Calculated properties

Ba3In2O5Cl2 (I4/mmm) by r²SCAN with spin–orbit coupling => hole-band spin splitting 0.00 meV, k-linear spin-splitting coefficient of the valence band 0.00 eV Å, conduction-band spin splitting 0.00 meV, conduction-band spin-splitting coefficient α 0.00 eV Å